Simulation summary

formula & case & functional & remark & net μ$_{spin}$ per cell [Bohr magnetons] & maximum local spin moment [Bohr magnetons] \\
\hline
ZrNBr & C substituting for N in a sheet, 1 in 8 & DFT-LDA & doubtful & 0.107 & 0.023 \\